Calculated properties

We ran r²SCAN on OI-TiO2 (space group Pbca) and found that its E_form is -3.24 eV atom⁻¹. In the lab, TiO2 (Pbca) shows a formation enthalpy of -941.8 kJ/mol (brookite, 298 K).
We ran r²SCAN on V2Zn (space group No. 69) and found that its E_form is -0.07 eV atom⁻¹.
When Ni2ZnAl (space group Fm-3m) is calculated with r²SCAN, the E_form is -0.46 eV atom⁻¹.
When Tl5VO5 (space group No. 1) (ISPIN = 1) is calculated with r2SCAN+rVV10, the E_form is -1.40 eV atom⁻¹.
When Fe4Pd3Pt (space group No. 123) is calculated with r²SCAN, the E_form is -0.18 eV atom⁻¹.
We ran r2SCAN+U on BiCu2O4 (space group I41/a) and found that its E_form is -0.96 eV atom⁻¹.
We ran r²SCAN on VRuIr6 (space group Immm) and found that its E_form is -0.25 eV atom⁻¹.
When HfNi2Zn (space group No. 225) is calculated with r²SCAN, the E_form is -0.42 eV atom⁻¹.
We ran HSE on RbCuGeS3 (space group No. 103) and found that its E_form is -0.73 eV atom⁻¹.
We ran r2SCAN+U on TlY2Cu3O6 (space group C2/m) and found that its E_form is -2.01 eV atom⁻¹.
We ran r²SCAN on Y2TcRuBeB3 (space group Pc) and found that its E_form is -0.54 eV atom⁻¹.
When Na2Ga3N3H2 (space group No. 160) is calculated with HSE, the E_form is -0.38 eV atom⁻¹.
We ran r²SCAN on Ga2TeSeCl2 (space group No. 4) and found that its E_form is -0.94 eV atom⁻¹.
We ran r2SCAN+rVV10 on K3C4S (space group No. 166) and found that its E_form is -0.45 eV atom⁻¹.
We ran r²SCAN on Sr2LaGaV2O9 (space group No. 164) (ISPIN = 1) and found that its E_form is -2.96 eV atom⁻¹.
When La14Ti12O45 (space group No. 1) is calculated with r2SCANh, the E_form is -3.65 eV atom⁻¹.